KBaNbO4 (space group Pnma) / r2SCAN / ε_elec from r2SCAN: 3.07
HfTiNb2 (space group Fm-3m) / r2SCAN / formation energy per atom: 0.1 eV/atom
NaBaRh4As4 (space group Cmmm, #65) / r²SCAN+rVV10 / calculated E_gap: 0.0 eV
ordered Hf0.25Zr0.75Os (space group I4/mmm, #139) / phonons alone in PBEsol, at 300 K / electron λ_mfp(300 K): 56.0 nm